Computed values

1. BaCa3(O2)4 [P2/c], (012) slab: r2SCAN surface energy per unit area 0.60 J m-2
2. Ruddlesden-Popper Sr3Fe2O6 [I4/mmm], (001) slab: r²SCAN+U surface energy per unit area 0.75 J m-2